{"formula": "hexagonal ZrP", "sg": "P63/mmc", "case": "Hf substituting for Zr, 1 in 16", "xc": "v2-sregTM", "density of states within about 0.4 eV of the Fermi energy [states/eV per atom]": 0.307}
{"formula": "PdAsS", "sg": "P213", "xc": "HSE06", "density of states within about 0.4 eV of the Fermi energy [states/eV per atom]": 0.357}
{"formula": "L12 Cu₃Pd", "sg": "Pm3̄m, No. 221", "case": "Lu-for-Pd substitution, 1 in 8", "xc": "r2SCAN+SOC", "density of states within about 0.4 eV of the Fermi energy [states/eV per atom]": 0.335}
{"formula": "PtY₃Mg₃Si₂", "sg": "P31m, No. 157", "case": "As-for-Si substitution, 1 in 12", "xc": "r2SCAN+D3(BJ)-ATM+SOC", "density of states within about 0.4 eV of the Fermi energy [states/eV per atom]": 0.319}
{"formula": "Cu₃Ni₂Ru₂", "sg": "R3m, No. 160", "case": "Ag-for-Ru substitution (next to 6 Cu and 6 Ru), 12.5% Ag", "xc": "r2SCAN", "density of states within about 0.4 eV of the Fermi energy [states/eV per atom]": 0.908}
{"formula": "Pd₂USi₂", "sg": "Fmmm, No. 69", "case": "Cd-for-Pd substitution, 1 in 12", "xc": "BEEF-vdW", "density of states within about 0.4 eV of the Fermi energy [states/eV per atom]": 1.265, "total spin moment m_s of the cell [μ_B]": 0.000, "largest atomic spin magnetic moment [μ_B]": 2.220}
{"formula": "Sc5PdGa4", "sg": "P4/mmm", "case": "neutral Sc-on-Pd antisite, 40-atom cell", "xc": "SOGGA", "density of states within about 0.4 eV of the Fermi energy [states/eV per atom]": 0.687}
{"formula": "GaMoNbTi", "sg": "P4mm, No. 99", "xc": "OFR2", "density of states within about 0.4 eV of the Fermi energy [states/eV per atom]": 0.518}